When amorphous B80C20 at 1.972 g/cm³ is calculated with r2SCAN+rVV10 (remark: a learned potential made the glass), the Cahill-Pohl minimum thermal conductivity at 300 K is 1.8 W/(m K), the Cahill-Pohl minimum thermal conductivity at high temperature is 3.2 W/(m K), the longitudinal speed of sound is 11.5 km/s and the transverse speed of sound is 7.16 km/s.